Calculated properties

| Compound | Space group | Method | Shortest distance from Ta to another atom [Å] |
|---|---|---|---|
| M'-LuTaO4 | P2/c | DFT (PBEsol) | 1.876 |
| monoclinic Ta2S5 | No. 10 | DFT (r2SCAN) | 2.341 |